DFT results

1. PdNiGe (P4/nmm), Mg substitutional on Pd, 1 in 8: r²SCAN+rVV10 density of states within about 0.4 eV of the Fermi level 0.369 states/eV per atom
2. YRu2Ga2B (P4/mmm), Ir substitutional on Ru, 1 in 8: DFT-r2SCAN density of states within about 0.4 eV of the Fermi level 0.320 states/eV per atom
3. SrCa3Sc2Ag8Ge6 (Fmm2): HISS density of states within about 0.4 eV of the Fermi level 0.330 states/eV per atom
4. Ge2Te3 (P-31m): MS0 density of states within about 0.4 eV of the Fermi level 0.394 states/eV per atom